- HfAuIn(110) surface in I4/mmm, 9.5 Å film: SOGGA DOS within ~0.2 eV of EF 0.527 states/eV per atom
- Ti6In2N(111) surface in Fm-3m, 4.8 Å film: HSE DOS within ~0.2 eV of EF 1.494 states/eV per atom
- Gd2CoAl4Ge2(101) surface in I4/mmm, 8.0 Å film: r²SCAN DOS within ~0.2 eV of EF 0.317 states/eV per atom, spin polarization P close to the Fermi level 13.53 %, highest spin magnetic moment among all atomic sites 7.308 μB
- LaRh2SbAs in P4/nmm, (100) surface, 8.8 Å film: r2SCAN+rVV10 DOS within ~0.2 eV of EF 0.534 states/eV per atom
- ThZn4 in I4/mmm, (100) surface, 6.3 Å film: GGA-PBEsol DOS within ~0.2 eV of EF 0.923 states/eV per atom
- diiron silicide(10-10) surface in P-62m, 11.1 Å film: GGA-PBEsol DOS within ~0.2 eV of EF 0.869 states/eV per atom, spin polarization P close to the Fermi level -46.97 %, highest spin magnetic moment among all atomic sites 2.395 μB
- InGaTe in P3m1, (11-20) surface, 6.2 Å film: r²SCAN DOS within ~0.2 eV of EF 0.160 states/eV per atom
- Ni3AsS, slab model of the (010) surface, about 13 Å thick (on the ordered crystal's own axes): HSE DOS within ~0.2 eV of EF 0.495 states/eV per atom
- Pd4Au5, slab model of the (100) surface, about 8 Å thick ({110} on the underlying cubic axes), with Ag for the outermost Au: r²SCAN DOS within ~0.2 eV of EF 0.710 states/eV per atom
- Mg2Sc3Pd4, slab model of the (0001) surface, about 9 Å thick (on the ordered crystal's own axes): HSEsol DOS within ~0.2 eV of EF 0.550 states/eV per atom
- CoAgCu4(110) surface in P4mm, 7.3 Å film: HSE DOS within ~0.2 eV of EF 0.290 states/eV per atom, highest spin magnetic moment among all atomic sites 2.199 μB
- TaNb2C3(100) surface in P4/nmm, 6.3 Å film: HISS+SOC DOS within ~0.2 eV of EF 0.310 states/eV per atom
- BaCd, slab model of the (110) surface, about 9 Å thick, with Y for the outermost Ba: LDA DOS within ~0.2 eV of EF 1.205 states/eV per atom
- La2RuIr3(10-10) surface in P6_3/mmc, 9.4 Å film: r²SCAN DOS within ~0.2 eV of EF 0.767 states/eV per atom
- Pd6SiSb2 in P-62m: MVS DOS within ~0.2 eV of EF 0.398 states/eV per atom
- Ti2MoMn3(110) surface in P4/mmm, 8.3 Å film: WC DOS within ~0.2 eV of EF 0.965 states/eV per atom, spin polarization P close to the Fermi level -25.91 %, highest spin magnetic moment among all atomic sites 1.969 μB